Calculated properties

Calculations on hexagonal Ga2 Ni3 Sc1 [P6_3/mmc] with BLYP (remark: doubtful: it includes the strain energy of another functional's geometry) yield a ΔHf of -0.47 eV per atom.